According to DFT-PBEsol, a Vac_Ga^× center (next to 4 As) in Ga2AlAs2Sb (space group Imm2) (30-atom cell) (remark: doubtful) has a net spin magnetic moment per cell of 0.136 μB and a largest single-site spin moment (m_max) of 0.007 μB.